Simulation summary

Cd2MgO6Zn3 [No. 146] by PET-OMat-S (machine-learned potential) => volume 13.8 A^3/atom
Cu3Sc4 [No. 166] by r²SCAN => volume 18.7 A^3/atom